Computed values

At the DFT-HSE06 level, a Si•(O₂Si) dangling bond near the Si(001)/SiO$_{2}$ boundary in interface model 2 (0.9 Å into the amorphous SiO2 from interface 1, total charge 0, reaction: Si-Cl + H2O → Si-OH + HCl) (remark: one path at one site in one model; not checked against measurements) shows an initial-state energy relative to the isolated neutral passivated site and gas-phase H$_{2}$O of -0.03 eV, a transition-state energy E$_{TS}$ referenced to the isolated neutral passivated dangling bond and H$_{2}$O(g) of 1.43 eV and a product-state energy referenced to the isolated neutral passivated defect and gaseous H$_{2}$O of -0.24 eV.
According to RPBE, a near-interface Ge dangling bond with two Si and one Ge back-bonds at SiO$_{2}$ on strain-relaxed Si$_{0.25}$Ge$_{0.75}$(001) (0.9 Å into the Si0.25Ge0.75 from interface 1, total charge 0, reaction: Ge-H + H2O → Ge-OH + H2) (remark: one path at one site in one model; an end point may not be fully relaxed; the reactants have a lower arrangement; not checked against measurements) has an initial-state energy relative to the isolated neutral passivated site and gas-phase H$_{2}$O of 0.37 eV.
At the RPBE level, a Si dangling bond (backed by three O) near the interface of SiO2 on Si0.75Ge0.25(110) strained to Si (4.3 Å into the amorphous SiO2 from interface 2, total charge 0, reaction: Si-H + H2O → Si-OH + H2) (remark: one path at one site in one model; may include a change elsewhere in the stack; not checked against measurements) shows an initial-state energy relative to the isolated neutral passivated site and gas-phase H$_{2}$O of 1.11 eV, a transition-state energy E$_{TS}$ referenced to the isolated neutral passivated dangling bond and H$_{2}$O(g) of 1.89 eV and a product-state energy referenced to the isolated neutral passivated defect and gaseous H$_{2}$O of -0.07 eV.
At the RPBE level, an O3≡Si• dangling bond near the SiO$_{2}$/Si$_{0.5}$Ge$_{0.5}$(001) interface, with the Si$_{0.5}$Ge$_{0.5}$ pseudomorphically strained to Si (3.6 Å into the amorphous SiO2 from interface 2, total charge 0, reaction: Si-Cl + H2O → Si-OH + HCl) (remark: one path at one site in one model; the reactants have a lower arrangement; not checked against measurements) shows an initial-state energy relative to the isolated neutral passivated site and gas-phase H$_{2}$O of 0.59 eV.
At the RPBE level, a Si dangling bond (backed by three Si) near the interface of HfO2 on Si(001) (0.6 Å into the Si from interface 1, the upper (001) face of Si against HfO2, total charge 0, reaction: Si-H + H2O → Si-OH + H2) (remark: one path at one site in one model; not checked against measurements) shows an initial-state energy relative to the isolated neutral passivated site and gas-phase H$_{2}$O of 0.75 eV, a transition-state energy E$_{TS}$ referenced to the isolated neutral passivated dangling bond and H$_{2}$O(g) of 2.34 eV and a product-state energy referenced to the isolated neutral passivated defect and gaseous H$_{2}$O of 0.82 eV.